DFT results

With rev-vdW-DF2, we obtain for an ordered monolayer of the phosphonic acid C12H27O3P (R-PO(OH)2 → RPO3H* + H*, R = dodecyl, H* on a surface anion) on bare tetragonal SrTiO3(001), SrO-ended (2.2 × 10¹⁴ molecules/cm², 2 per cell) (remark: protons moved, so the layer isn't quite the equation's product; includes a rearrangement of the surface) a n(gauche) for the tail bonds of 0 per cell, a ⟨N$_{bonds}$⟩ (molecule–surface) of 5.5 per molecule and a mean bond length between adsorbate O and surface Sr of 2.66 angstrom.

With rev-vdW-DF2, we obtain for an ordered monolayer of the carboxylic acid C13H26O2 (R-COOH → RCOO* + ½ H2, R = dodecyl) on clean platinum (111) surface (4.28 × 10¹⁴ molecules/cm², 2 per cell) a n(gauche) for the tail bonds of 0 per cell, a ⟨N$_{bonds}$⟩ (molecule–surface) of 2 per molecule and a mean bond length between adsorbate O and surface Pt of 2.12 angstrom.